Computed values

Tetrakis(dimethylamido)hafnium adsorbed on a full inhibitor layer of 2,2,6,6-tetramethyl-3,5-heptanedione (enol) (bound by Hthd → C11H19O2* + ½ H2; 1.3 per nm²) on bare Cu(111) surface (slab cell with a surface area of 1.48 nm²) was studied in r2SCAN+rVV10 (remark: the inhibitors move aside, over an unknown barrier), where its shortest distance from the molecule's H to the surface's Cu equals 2.25 Å, its height of the precursor's Hf above the undisturbed layer's top heavy atom equals 0.6 Å and its net Bader charge of the adsorbed molecule equals -0.01 e.